Calculated properties

rev-vdW-DF2 gives the reaction ZnCl2* → ZnCl* + Cl* on Rh(111) precovered with 11.9 Zn per nm² (1.01 nm² cell) (remark: the surface itself rearranges) a d(Zn–Cl) at the transition state for the bond being cleaved of 2.71 Å, an absolute value of the transition-state imaginary frequency, frozen slab of 21 cm^-1, a Bader charge on the adsorbate in the transition state (net) of -0.54 e and a zero-point energy correction to the forward activation energy of 0.00 eV.